We ran PBEsol on sodium zinc arsenate (I-4) and found that its C33 is 52.15 GPa, its C44 is 19.88 GPa, its Poisson's ratio (Voigt–Reuss–Hill average) is 0.353, its v_L (polycrystal) is 4.456 km/s, its polycrystalline transverse sound velocity is 2.122 km/s and its θ_D from elastic constants is 287.8 K.
We ran RPA@r²SCAN on NaLi5O6 (Cm) and found that its formation energy is -1.51 eV/atom.
When NbCdCl4 (C2/m) is calculated with HISS+SOC, the calculated bandgap energy is 0.00 eV.
We ran LAK on RaAl2Br6 (R3) and found that its average electron effective mass is 1.51 m₀.
We ran PBEsol on Sc3GaO6 (R-3) and found that its static dielectric constant is 14.6.
When HfAu2Zn (Fm-3m) is calculated with rVV10, the mean atomic volume is 18.4 Å³ per atom.
As measured, CO2 (solid, Pa-3) at ambient pressure has a refractive index of 1.41 (at 589 nm). We ran G0W0+BSE on carbon dioxide (R-3m) (at 1.5 GPa) and found that its lowest direct exciton binding energy is 5.025 eV, its photon energy of the first optically allowed exciton resonance is 10.30 eV and its index of refraction at 589 nm (excitons included) is 1.487.
When RuAu (P-3m1) is calculated with r²SCAN, the mean atomic volume is 15.7 Å³ per atom.
We ran PET-OMat-S (machine-learned potential) on Zr3FeO (Pm-3m) (remark: not the ground state; without LO-TO splitting) and found that its top zone-centre optical mode is 501 cm^-1.
When SrCuIn3 (I4mm) is calculated with HSEsol, the density of states within about 0.2 eV of the Fermi energy is 0.348 states/eV per atom.
We ran r²SCAN on HfPdCu4 (F-43m) and found that its mean atomic volume is 13.3 Å³ per atom.
We ran PBEsol on MgGa2As2O7 (R32) and found that its hole effective mass (harmonic mean over directions) is 2.355 m₀, its G_Hill is 12.67 GPa, its polycrystalline Young's modulus (Hill) is 35.73 GPa, its C11 is 146.6 GPa and its C12 is 92.13 GPa.
When BaCdOPo (P63mc) (+2.25% biaxial strain in the (10-10) plane) is calculated with PBEsol, the calculated smallest valence-to-conduction band gap at the same k-point is 0.519 eV.
We ran PBEsol on CaZnLaAg (P4mm) and found that its formation energy is -0.25 eV/atom.
When Hf2Ir (I4/mmm) is calculated with AM05, the calculated bandgap energy is 0.00 eV.
We ran r²SCAN-L on SnTiS2Se2 (P3m1) and found that its calculated smallest valence-to-conduction band gap at the same k-point is 0.312 eV.
When Cr6PdPtN2 (Fm-3m) (+2.25% shear strain between [001] and [110]) is calculated with SevenNet-l3i5 (machine-learned potential), the energy relative to the unstrained structure is 0.997 meV atom⁻¹ and the τ is 1.248 GPa.
When Ti2NbMg (P4/mmm) is calculated with r²SCAN, the density of states within about 0.2 eV of the Fermi energy is 1.238 states/eV per atom, the average band velocity magnitude at E_F is 2.652 10⁵ m/s, the directionally averaged bare plasma frequency is 4.035 eV, the basal-plane Drude plasma energy ħω_p is 4.279 eV, the c-axis Drude plasma frequency is 3.494 eV and the (ρλ)_avg over directions is 10.17 10⁻¹⁶ Ω m².
We ran r²SCAN on Y3InN (Pm-3m) (+0.75% biaxial strain in the (001) plane) and found that its density of states within about 0.2 eV of the Fermi energy is 0.403 states/eV per atom, its directionally averaged bare plasma frequency is 3.112 eV, its basal-plane Drude plasma energy ħω_p is 3.124 eV, its c-axis Drude plasma frequency is 3.088 eV, its (ρλ)_avg over directions is 23.17 10⁻¹⁶ Ω m² and its basal-plane ρλ is 22.99 10⁻¹⁶ Ω m².
We ran r²SCAN+D3(BJ) on K2ZnO2 (I4/mmm) (remark: doubtful: it includes the strain energy of another functional's geometry) and found that its formation energy is -1.47 eV/atom.
When Sc2S2Se (R-3m) is calculated with SG4, the average electron effective mass is 0.81 m₀.
When SnBr2I2 (C2/c) (at 1.5 GPa) is calculated with rVV10, the calculated bandgap energy is 1.34 eV.
When La3AlS (Pm-3m) is calculated with HSE06, the Poisson's ratio (Voigt–Reuss–Hill average) is 0.272, the v_L (polycrystal) is 4.489 km/s, the polycrystalline transverse sound velocity is 2.513 km/s and the θ_D from elastic constants is 260.2 K.
We ran r²SCAN+rVV10 on Sr2ScSbO6 (I4/m) and found that its formation energy is -3.04 eV/atom.
When ordered LaW2Si0.5Ge1.5C (I4mm) is calculated with LDA (remark: doubtful: it includes the strain energy of another functional's geometry), the formation energy is -0.38 eV/atom.
We ran r²SCAN on Fr2WOCl5 (I4mm) and found that its formation energy is -1.82 eV/atom.
When CaBiS2Br (C2/m) (+2% biaxial strain in the (010) plane) is calculated with PBEsol (remark: without LO-TO splitting), the top zone-centre optical mode is 290 cm^-1.
We ran HISS on Ti5Si (R32) and found that its density of states within about 0.2 eV of the Fermi energy is 0.423 states/eV per atom.
When ordered Hg0.5Zn0.5Se (P-4m2) (at 1.5 GPa) is calculated with r²SCAN, the relative volume variation is -2.433 %.
When ScIn3Se6 (R3m) is calculated with PET-OMat-S+D3(BJ) (machine-learned potential) (remark: without LO-TO splitting), the top zone-centre optical mode is 266 cm^-1.
We ran PBEsol on InAlPSb (Pmc21) and found that its mean atomic volume is 26.8 Å³ per atom.
We ran r²SCAN50+SOC on SrAsPN4 (Cc) and found that its calculated bandgap energy is 7.42 eV.